Q: What does the study of doping limits (r²SCAN+rVV10, against HSE06's band edges) give for SrGeSe2 in P21/c, #14?
A: The n-type doping limit below the CBM is 1.06 eV.

Task: estimate the optB88-vdW result for TiMnSe4 in P2/m, #10.
Answer: E_form -0.82 eV per atom

Task: estimate the DFT (PBEsol) result for the La4As3(111) surface in I-43d, #220.
Answer: specific surface energy 1.07 J/m2

Q: What does r²SCAN+rVV10 give for NiHg11Mg4S16 in Fmm2, #42?
A: The largest atomic magnetic moment is 1.43 μB, the μ0M is 0.00 T and the lowest energy among non-FM spin configurations, referenced to FM is -2 meV per magnetic atom.

Task: estimate the r²SCAN, harmonic result for Sc8Sb4S3 in C2/m, #12.
Answer: lowest zone-center optical phonon frequency from r2SCAN (imaginary modes shown as negative) 52 cm⁻¹, maximum Γ-point phonon frequency ω_max (r²SCAN, no non-analytic term correction) 297 cm⁻¹, lowest cell-doubling phonon frequency (r2SCAN, negative if imaginary) 42 cm⁻¹, r2SCAN most negative phonon frequency (0 if no imaginary modes) 0 cm⁻¹, maximum phonon frequency (r2SCAN) 297 cm⁻¹ and centre of gravity of the r²SCAN vibrational density of states 167 cm⁻¹

Task: estimate the rev-vdW-DF2 result for Ga8SrGe3Br32 in C2/m, #12.
Answer: calculated electronic band gap 2.52 eV

Task: estimate the r²SCAN+rVV10 result for CdS2O6F2 in R-3, #148.
Answer: E_form -1.66 eV per atom

Q: What does HSE06 hybrid DFT give for BaSrInNbO6 in F-43m?
A: The E_form is -2.67 eV per atom.

Q: What does r2SCAN meta-GGA give for SnNi15Fe4 in P4/mmm, #123 (remark: the magnetic order is undecided)?
A: The largest atomic magnetic moment is 3.21 μB, the μ0M is 1.15 T, the absolute value of the spin polarization at EF is 51 % and the lowest energy among non-FM spin configurations, referenced to FM is 2 meV per magnetic atom.

Task: estimate the r²SCANh result for BaSn3O4 in P-62c.
Answer: calculated Eg (direct) 2.71 eV, calculated Eg^SOC 2.70 eV, D_calc 5.96 g/cm³ and formation energy with respect to competing phases 49 meV/atom

Q: What does the study of a defect (r²SCAN, along one configuration coordinate) give for Tl-site Cr in TlCsF4 in Pbcm, #57?
A: The full width at half height of the defect luminescence band at room temperature is 0.73 eV and the total Huang-Rhys (HR) factor of the defect centre is 23.8.

Q: What does r²SCAN+U+rVV10 give for Ti2V4O9 in P-3c1?
A: The D_calc is 4.80 g/cm³ and the formation energy with respect to competing phases is -11 meV/atom.

Q: What does r²SCAN+rVV10 give for pyrochlore Ir2Ca2O7?
A: The D_calc is 7.30 g/cm³, the formation energy with respect to competing phases is -12 meV/atom, the crystal binding energy relative to isolated atoms is 5.43 eV per atom and the DOS at EF is 0.45 per eV per atom.

Task: estimate the r2SCAN meta-GGA result for Mg27PoSe26 in Fm-3m.
Answer: E_form -1.42 eV per atom

Q: What does r2SCAN meta-GGA give for CdDy5 in Cmmm, #65 (remark: 4f moments left out)?
A: The net magnetization is 0.00 μB per atom.

Q: What does r2SCAN meta-GGA give for MnFePd6 in P4/mmm?
A: The net magnetization is 1.16 μB per atom.

Q: What does HSE06+TS (on r²SCAN+rVV10's structures) give for 1T-TaSe2 (scheme: MBD-FI, parts: layers)?
A: The HSE06 exfoliation energy E_exf with TS dispersion correction is 35.47 meV/Å².

Task: estimate the r2SCAN meta-GGA result for the Ir7Mn(110) surface in Fm-3m, #225.
Answer: specific surface energy 2.85 J/m2

Task: estimate the r2SCAN meta-GGA result for the Bi8Lu7LaO32(001) surface in I4, #79.
Answer: specific surface energy 1.15 J/m2

Q: What does r²SCANh give for In7Bi17O36 in P1, #1 (treated as non-magnetic)?
A: The E_form is -1.35 eV per atom.

Task: estimate the r2SCAN meta-GGA result for the (11-26) surface of Mn3CrS6 in R-3.
Answer: r²SCAN adsorption energy E_ads of molecularly adsorbed H2 -0.14 eV

Task: estimate the r²SCANh result for Cu16In7Al8AsSe16S16 in P1.
Answer: V/N 21.3 A^3/atom

Q: What does r2SCAN meta-GGA give for TbTiO3 in Pnma (remark: 4f moments left out)?
A: The largest atomic magnetic moment is 0.65 μB, the μ0M is 0.20 T and the lowest energy among non-FM spin configurations, referenced to FM is 9.7 meV per magnetic atom.
In experiments on TbTiO3 (phase not stated), the ordered moment is 8.1 μB (powder, for Tb, 10 K, canted, 36 deg from [100], neutron diffraction).

Q: What does r²SCAN+rVV10 give for K2WSe4 in Pnma?
A: The D_calc is 4.45 g/cm³, the formation energy with respect to competing phases is -48 meV/atom and the crystal binding energy relative to isolated atoms is 3.95 eV per atom.